DFT results

| Compound | Symmetry | Case | Theory | Result |
|---|---|---|---|---|
| NiIrCr | - | thin film exposing the (010) face, approximately 8 Å thick, indexed in the ordered unit cell, with W on the outermost Cr sites | DFT (PBEsol) | ⟨dNN⟩ 2.517 Å; thickness d from the bottommost to the topmost atom 6.310 Å; substituent–host nearest-neighbor distance in the film 2.554 Å |
| NiCaBa | P21/m | (010) slab, d_slab = 8.3 Å | DFT (r2SCAN) | ⟨dNN⟩ 2.687 Å; vertical distance between the film's topmost and bottommost nuclei 6.686 Å; shortest nearest-neighbor distance 2.269 Å |
| LaTlI | P-3m1 | sheet, 1 layer | r2SCAN+D3(BJ) | ⟨dNN⟩ 3.156 Å; thickness d from the bottommost to the topmost atom 8.304 Å; lattice constant a 4.714 Å |
| Mg2CdS2Se | Cmc21 | (100) surface, 6.2 Å film | hybrid DFT (HSE06) | ⟨dNN⟩ 2.420 Å; vertical distance between the film's topmost and bottommost nuclei 4.468 Å; shortest nearest-neighbor distance 2.359 Å |
| Ga3ZnY | - | thin film exposing the (100) face, ≈8 Å thick, Ga → Al substitution at the outermost Ga sites | DFT (PBEsol) | ⟨dNN⟩ 2.619 Å; thickness d from the bottommost to the topmost atom 6.894 Å; substituent–host nearest-neighbor distance in the film 2.484 Å |
| IrZnLa2O6 | P21/c | (010) slab, d_slab = 8.6 Å | hybrid DFT (HSE06) | ⟨dNN⟩ 2.053 Å; vertical distance between the film's topmost and bottommost nuclei 7.722 Å; shortest nearest-neighbor distance 1.910 Å |
| TaZrSi | P4/nmm | (100) slab, d_slab = 5.7 Å | DFT (r2SCAN) | ⟨dNN⟩ 2.702 Å; vertical distance between the film's topmost and bottommost nuclei 3.932 Å; shortest nearest-neighbor distance 2.677 Å |
| LaSn | Cmcm | (001) surface, 11.0 Å film | DFT (r2SCAN) | ⟨dNN⟩ 3.134 Å; vertical distance between the film's topmost and bottommost nuclei 9.094 Å; shortest nearest-neighbor distance 2.912 Å |
| CoY3 | Pnma | (001) slab, d_slab = 9.3 Å | DFT (r2SCAN) | ⟨dNN⟩ 2.597 Å; vertical distance between the film's topmost and bottommost nuclei 7.498 Å; shortest nearest-neighbor distance 2.480 Å |
| Pt3S2Se2Te2 | Cm | (010) slab, d_slab = 3.8 Å | DFT (PBEsol) | ⟨dNN⟩ 2.363 Å; vertical distance between the film's topmost and bottommost nuclei 5.244 Å; shortest nearest-neighbor distance 2.285 Å |
| Au2Pd2Mo | P-3m1 | (10-10) slab, d_slab = 7.2 Å | DFT (r2SCAN) | ⟨dNN⟩ 2.690 Å; vertical distance between the film's topmost and bottommost nuclei 6.358 Å; shortest nearest-neighbor distance 2.570 Å |
| AcAt3 | P63/m | (0001) slab, d_slab = 4.9 Å | hybrid DFT (HSE06) | ⟨dNN⟩ 3.416 Å; vertical distance between the film's topmost and bottommost nuclei 3.903 Å; shortest nearest-neighbor distance 3.416 Å |
| Ti12Zr6O | R-3m | (0001) slab, d_slab = 9.6 Å | DFT (r2SCAN) | ⟨dNN⟩ 2.554 Å; vertical distance between the film's topmost and bottommost nuclei 7.199 Å; shortest nearest-neighbor distance 2.039 Å |
| SnAuHf4N2 | P-6m2 | (11-20) slab, d_slab = 4.8 Å | DFT (r2SCAN) | ⟨dNN⟩ 2.328 Å; vertical distance between the film's topmost and bottommost nuclei 3.859 Å; shortest nearest-neighbor distance 2.074 Å |
| WN2 | P6422 | (11-20) slab, d_slab = 12.6 Å | DFT (r2SCAN) | ⟨dNN⟩ 1.800 Å; vertical distance between the film's topmost and bottommost nuclei 11.71 Å; shortest nearest-neighbor distance 1.721 Å |
| CuRh4Hf5 | P4/mmm | (110) slab, d_slab = 6.9 Å | DFT (r2SCAN) | ⟨dNN⟩ 2.719 Å; vertical distance between the film's topmost and bottommost nuclei 4.729 Å; shortest nearest-neighbor distance 2.628 Å |